Calculated properties

Calculations on Se substituting for As (site 2 of 2) in InGa2P2As in P3m1 (1 in 6) with PET-OMat-S (machine-learned potential) yield a substitution energy E_sub of -0.16 eV. With SCAN, we obtain for Ga at the Zn position in MgNi4Zn in F-43m (substitution level 1/4) (remark: doubtful: it includes the strain energy of another functional's geometry) a substitution energy E_sub of -0.30 eV.